Formula, Symmetry, System, Functional, Remark, Result
trigonal PbSi₅C₃Ge₃, P3m1, +2.25% uniaxial strain parallel to [11̄00], PBEsol, -, "density of states within about 0.4 eV of the Fermi energy 0.110 states/eV per atom; ΔE vs. the undeformed cell 3.683 meV per atom; σ (uniaxial, tension positive) 3.147 GPa"
GeSi2N4, Pm, +1.6% biaxial strain in the (001) plane, SCAN, -, computed VBM–CBM gap 3.76 eV
Si4GeC2Sn, Pm, -, PBEsol, -, minimum distance from Sn to its nearest neighbors 2.222 Å; distance from tin to the furthest atom in its first coordination sphere 2.222 Å
tetragonal RuFe₂Pt, P4/mmm, -, PBEsol, -, net magnetic moment μ 0.00 μB/atom
orthorhombic Si₇C₃Ge₄, Imm2, at 5 GPa, GFN1-xTB (tight binding), -, atomic volume 16.5 Å3/atom
trigonal ScGe₂InTe₅, P3m1, -, rev-vdW-DF2, -, atomic volume 29.0 Å3/atom
orthorhombic V₁₂AlSn₃, Pmmm, -, r2SCAN, -, distance from aluminum to the furthest atom in its first coordination sphere 2.718 Å
tetragonal lithium indium oxide, -, ε_biax = +3.6% in the (001) plane, PET-MAD-S 1.6 (machine-learned potential), -, ΔE vs. the undeformed cell 17.74 meV per atom; average in-plane stress (tensile positive) 6.891 GPa
hexagonal TiReS₄, P6̄m2, -, PBE+D3(BJ), -, formation energy -0.85 eV atom⁻¹
orthorhombic HFeS₂, Cmcm, -, PBEsol, doubtful, a 3.338 Å; b 14.65 Å; c-axis length 4.368 Å; calculated density 3.761 g/cm³; mean nearest-neighbor separation 1.919 Å; minimum distance from H to its nearest neighbors 1.624 Å
Pb3F5Br, Cmc21, at 4.5 GPa, MACE-MPA-0 (machine-learned potential), -, atomic volume 18.1 Å3/atom
CrCl₃ (chromium trichloride), -, "freestanding sheet, in the unit cell of CrBr₃", RPBE, -, E_vac − E_CBM 5.53 eV
orthorhombic Sr₂OCl₂, Cmmm, in the unit cell of Ba₂OCl₂, LDA, doubtful, hole effective mass (harmonic mean over directions) 2.203 m0
hexagonal ordered GaSe₀.₇₅S₀.₂₅, P6̄m2, -, PET-MAD-S 1.6+D3(BJ) (machine-learned potential), -, bulk modulus 36 GPa
tetragonal SrTi₂SnS₆, P4/mmm, at 2 GPa, vdW-DF, -, atomic volume 22.0 Å3/atom
monoclinic Mo₄SSeTe₆, Pm, +1% uniaxial strain parallel to [010], PBE+D3(BJ), -, "hole effective mass (harmonic mean over directions) 1.233 m0; ΔE vs. the undeformed cell 0.915 meV per atom; σ (uniaxial, tension positive) 1.354 GPa"